Computed values

Formula & Symmetry & System & Method & Remark & Result \\
\hline
wurtzite GaN & P63mc, No. 186 & fluorine–manganese defect pair (F(i)–Mn(Ga)), charge -1, spin 2, about Cs symmetry, nucleus: F with 1 Mn at 1.82 Å and 2 Ga at 2.04 Å, part of the defect, 1.82 Å from the atom with the most spin & HSE06 & - & net spin on the atom (in its Voronoi cell) 0.008 electrons; net p spin on the atom (in its PAW sphere) -0.013 electrons \\
HfO2 & Pca21, No. 29 & vacancy–magnesium defect pair (Vac(O)–Mg(Hf)), charge -1, spin 1/2, on the O site with 3 Hf at a mean 2.10 Å, about C1 symmetry, nucleus: Hf with 7 O at 2.04 to 2.27 Å, 3.52 Å from the atom with the most spin & PBEsol on HSE06 geometries & the electron may be partly the host's own & net spin on the atom (in its Voronoi cell) 0.009 electrons \\